Calculated properties

C on Si's site next to interstitial N in diamond cubic Si (Fd-3m) (charge 0, spin 1/2, about C1 symmetry, nucleus: Si with 4 Si at 2.36 to 2.45 Å, 3.37 Å from the atom with the most spin) was studied in DD-PBE0 on HSE06 geometries, where its net spin on the atom (in its Voronoi cell) equals 0.042 electrons.